Simulation summary

compound	functional	remark	result
cyclo[CH(CH$_2$CH$_3$)CH$_2$CH$_2$CH$_2$CH$_2$CH$_2$]* on Ru(0001)	rev-vdW-DF2	-	ΔE$_{ZPE}$ upon adsorption -0.11 eV; Bader charge on the adsorbate (net) 0.03 e; work function change upon adsorption at one adsorbate per 1.02 nm² -1.06 eV; highest adsorbate normal-mode frequency (harmonic approximation) 3015 1/cm
CH$_3$C(CH$_2$)OH(ads) on Mo(110)	rev-vdW-DF2	-	ΔE$_{ZPE}$ upon adsorption -0.05 eV; Bader charge on the adsorbate (net) -0.75 e; work function change upon adsorption at one adsorbate per 1.12 nm² -0.59 eV; highest adsorbate normal-mode frequency (harmonic approximation) 3521 1/cm
O2 adsorbed on Si-terminated Mo3Si(110)	rev-vdW-DF2	-	ΔE$_{ZPE}$ upon adsorption 0.04 eV; Bader charge on the adsorbate (net) -1.30 e; work function change upon adsorption at one adsorbate per 1.35 nm² 0.42 eV; highest adsorbate normal-mode frequency (harmonic approximation) 607 1/cm
Si-terminated C49-TiSi$_2$(021) slab (cell edges a < c < b) with adsorbed SiF$_3$CH$_3$	rev-vdW-DF2	-	ΔE$_{ZPE}$ upon adsorption 0.01 eV; Bader charge on the adsorbate (net) -0.06 e; work function change upon adsorption at one adsorbate per 1.36 nm² 0.03 eV; highest adsorbate normal-mode frequency (harmonic approximation) 3037 1/cm
SiI3OCH3 adsorbed on Si-terminated TaSi2(10-12)	rev-vdW-DF2	-	ΔE$_{ZPE}$ upon adsorption 0.01 eV; Bader charge on the adsorbate (net) -0.02 e; work function change upon adsorption at one adsorbate per 1.53 nm² -0.53 eV; highest adsorbate normal-mode frequency (harmonic approximation) 3033 1/cm
cyclo[CHCHCHCHCHCHCHCH]* on Cu(111)	rev-vdW-DF2	-	ΔE$_{ZPE}$ upon adsorption 0.01 eV; Bader charge on the adsorbate (net) -0.53 e; work function change upon adsorption at one adsorbate per 0.9 nm² -0.86 eV; highest adsorbate normal-mode frequency (harmonic approximation) 3041 1/cm
SiCl$_3$N(CH$_3$)$_2$ adsorbed on the Co/Si-terminated CoSi$_2$(110) surface	rev-vdW-DF2	-	ΔE$_{ZPE}$ upon adsorption 0.01 eV; Bader charge on the adsorbate (net) -0.02 e; work function change upon adsorption at one adsorbate per 1.21 nm² -0.46 eV; highest adsorbate normal-mode frequency (harmonic approximation) 3035 1/cm
SiH3N(CH3)2 adsorbed on Si-terminated MnP-type RhSi(011) (axes b < a < c)	rev-vdW-DF2	some starts fell apart, so it may be short-lived	ΔE$_{ZPE}$ upon adsorption 0.04 eV; Bader charge on the adsorbate (net) -0.03 e; work function change upon adsorption at one adsorbate per 1.58 nm² -0.66 eV; highest adsorbate normal-mode frequency (harmonic approximation) 3023 1/cm
CH$_3$CCH(ads) on NbSi$_2$(10$\bar{1}$2) with Si termination	rev-vdW-DF2	-	ΔE$_{ZPE}$ upon adsorption 0.07 eV; Bader charge on the adsorbate (net) -1.56 e; work function change upon adsorption at one adsorbate per 1.53 nm² -0.32 eV; highest adsorbate normal-mode frequency (harmonic approximation) 2995 1/cm
SiF4 adsorbed on Si-terminated PtSi(011) (axes b < a < c)	rev-vdW-DF2	-	ΔE$_{ZPE}$ upon adsorption 0.02 eV; Bader charge on the adsorbate (net) -0.06 e; work function change upon adsorption at one adsorbate per 1.58 nm² -0.01 eV; highest adsorbate normal-mode frequency (harmonic approximation) 981 1/cm
surface-bound MoF$_3$ on silicon-terminated tetragonal MoSi$_2$(112)	rev-vdW-DF2	-	ΔE$_{ZPE}$ upon adsorption 0.04 eV; Bader charge on the adsorbate (net) -1.23 e; work function change upon adsorption at one adsorbate per 1.24 nm² 0.58 eV; highest adsorbate normal-mode frequency (harmonic approximation) 622 1/cm
CO–ScSi(010) adsorption system (scandium/silicon surface termination, Miller indices in the c < a < b setting)	rev-vdW-DF2	the program warned about an electronic state	ΔE$_{ZPE}$ upon adsorption 0.05 eV; Bader charge on the adsorbate (net) -1.01 e; work function change upon adsorption at one adsorbate per 1.16 nm² 0.46 eV; highest adsorbate normal-mode frequency (harmonic approximation) 1449 1/cm
CH$_3$CCH(ads) on Ir(111)	rev-vdW-DF2	-	ΔE$_{ZPE}$ upon adsorption 0.07 eV; Bader charge on the adsorbate (net) -0.23 e; work function change upon adsorption at one adsorbate per 1.03 nm² -0.67 eV; highest adsorbate normal-mode frequency (harmonic approximation) 3015 1/cm
CH$_3$CHO adsorbed on the Ni/Si-terminated NiSi(111) surface	rev-vdW-DF2	-	ΔE$_{ZPE}$ upon adsorption 0.08 eV; Bader charge on the adsorbate (net) -1.33 e; work function change upon adsorption at one adsorbate per 1.16 nm² -0.21 eV; highest adsorbate normal-mode frequency (harmonic approximation) 3010 1/cm
Si-terminated TiSi(210) slab (bulk axes b < c < a) with adsorbed cyclic CH(SiCl$_3$)CHCHCHCH	rev-vdW-DF2	-	ΔE$_{ZPE}$ upon adsorption -0.01 eV; Bader charge on the adsorbate (net) -0.17 e; work function change upon adsorption at one adsorbate per 0.97 nm² -0.47 eV; highest adsorbate normal-mode frequency (harmonic approximation) 3135 1/cm
CH$_3$CN adsorbed on the N/Ti-terminated TiN(100) surface	rev-vdW-DF2	-	ΔE$_{ZPE}$ upon adsorption 0.03 eV; Bader charge on the adsorbate (net) -0.08 e; work function change upon adsorption at one adsorbate per 1.07 nm² -1.22 eV; highest adsorbate normal-mode frequency (harmonic approximation) 3013 1/cm
RuF3(ads) on RuAl(100) with Al termination	rev-vdW-DF2	some starts fell apart, so it may be short-lived	ΔE$_{ZPE}$ upon adsorption 0.06 eV; Bader charge on the adsorbate (net) -2.62 e; work function change upon adsorption at one adsorbate per 1.07 nm² 1.81 eV; highest adsorbate normal-mode frequency (harmonic approximation) 580 1/cm
SiCl3N(CH3)2 adsorbed on Co/Si-terminated CoSi(100)	rev-vdW-DF2	an adsorbed state has a lower form, perhaps behind a barrier	ΔE$_{ZPE}$ upon adsorption 0.01 eV; Bader charge on the adsorbate (net) 0.00 e; work function change upon adsorption at one adsorbate per 1.17 nm² -0.59 eV; highest adsorbate normal-mode frequency (harmonic approximation) 3039 1/cm
N2O adsorbed on Rh(111)	rev-vdW-DF2	-	ΔE$_{ZPE}$ upon adsorption -0.01 eV; Bader charge on the adsorbate (net) -0.63 e; work function change upon adsorption at one adsorbate per 1.01 nm² 0.37 eV; highest adsorbate normal-mode frequency (harmonic approximation) 1455 1/cm
IrF$_3$ adsorbed on Si-terminated IrSi(011) (axes b < a < c)	rev-vdW-DF2	some starts fell apart, so it may be short-lived	ΔE$_{ZPE}$ upon adsorption 0.04 eV; Bader charge on the adsorbate (net) -1.46 e; work function change upon adsorption at one adsorbate per 1.57 nm² 0.64 eV; highest adsorbate normal-mode frequency (harmonic approximation) 604 1/cm
Si2H6 adsorbed on Ni-terminated δ-Ni2Si(100) (axes b < a < c)	rev-vdW-DF2	-	ΔE$_{ZPE}$ upon adsorption -0.04 eV; Bader charge on the adsorbate (net) 0.00 e; work function change upon adsorption at one adsorbate per 1.05 nm² -0.13 eV; highest adsorbate normal-mode frequency (harmonic approximation) 2121 1/cm
cyclo-[CH$_2$CH$_2$CH$_2$CH$_2$CH$_2$CH$_2$] on Al-terminated Al$_3$Ti(110)	rev-vdW-DF2	-	ΔE$_{ZPE}$ upon adsorption 0 eV; Bader charge on the adsorbate (net) -0.09 e; work function change upon adsorption at one adsorbate per 1.4 nm² -0.12 eV; highest adsorbate normal-mode frequency (harmonic approximation) 2956 1/cm
SiF$_2$I$_2$ on the Ru/Si-terminated CsCl-type RuSi(110) surface	rev-vdW-DF2	an adsorbed state has a lower form, perhaps behind a barrier	ΔE$_{ZPE}$ upon adsorption 0.01 eV; Bader charge on the adsorbate (net) 0.10 e; work function change upon adsorption at one adsorbate per 0.97 nm² -0.60 eV; highest adsorbate normal-mode frequency (harmonic approximation) 912 1/cm
adsorbed TaI$_4$ species on the N-terminated (10$\bar{1}$1) facet of ε-phase TaN	rev-vdW-DF2	some starts fell apart, so it may be short-lived	ΔE$_{ZPE}$ upon adsorption 0.02 eV; Bader charge on the adsorbate (net) -0.55 e; work function change upon adsorption at one adsorbate per 1.12 nm² 0.56 eV; highest adsorbate normal-mode frequency (harmonic approximation) 192 1/cm
SiO adsorbed on the Al/Ir-terminated IrAl(110) surface	rev-vdW-DF2	a pose that displaces a surface atom is lower	ΔE$_{ZPE}$ upon adsorption 0.05 eV; Bader charge on the adsorbate (net) 0.41 e; work function change upon adsorption at one adsorbate per 1.02 nm² 1.02 eV; highest adsorbate normal-mode frequency (harmonic approximation) 1163 1/cm
CH4 adsorbed on Ni(111)	rev-vdW-DF2	-	ΔE$_{ZPE}$ upon adsorption 0.02 eV; Bader charge on the adsorbate (net) -0.02 e; work function change upon adsorption at one adsorbate per 0.85 nm² -0.10 eV; highest adsorbate normal-mode frequency (harmonic approximation) 3049 1/cm
CpH adsorbed on Al-terminated γ-TiAl(110)	rev-vdW-DF2	-	ΔE$_{ZPE}$ upon adsorption 0.01 eV; Bader charge on the adsorbate (net) -0.73 e; work function change upon adsorption at one adsorbate per 1.37 nm² -0.25 eV; highest adsorbate normal-mode frequency (harmonic approximation) 3118 1/cm
CHCNH$_2$(ads) on Co(0001)	rev-vdW-DF2	-	ΔE$_{ZPE}$ upon adsorption 0.04 eV; Bader charge on the adsorbate (net) -0.60 e; work function change upon adsorption at one adsorbate per 0.85 nm² -1.00 eV; highest adsorbate normal-mode frequency (harmonic approximation) 3557 1/cm
(110)-oriented CoAl with Al(CH$_3$CH(CH$_2$)CH$_3$)2Cl adsorbed on its Al/Co-terminated surface	rev-vdW-DF2	some starts fell apart, so it may be short-lived	ΔE$_{ZPE}$ upon adsorption -0.08 eV; Bader charge on the adsorbate (net) -0.06 e; work function change upon adsorption at one adsorbate per 1.6 nm² -0.25 eV; highest adsorbate normal-mode frequency (harmonic approximation) 2993 1/cm
SiH3Cl adsorbed on Si-terminated ZrSi2(021) (axes c < a < b)	rev-vdW-DF2	-	ΔE$_{ZPE}$ upon adsorption 0.02 eV; Bader charge on the adsorbate (net) -0.13 e; work function change upon adsorption at one adsorbate per 0.92 nm² 0.22 eV; highest adsorbate normal-mode frequency (harmonic approximation) 2212 1/cm
HCl(ads) on Al$_3$Ta(110) with Al termination	rev-vdW-DF2	-	ΔE$_{ZPE}$ upon adsorption 0.01 eV; Bader charge on the adsorbate (net) -0.11 e; work function change upon adsorption at one adsorbate per 1.4 nm² 0.28 eV; highest adsorbate normal-mode frequency (harmonic approximation) 2433 1/cm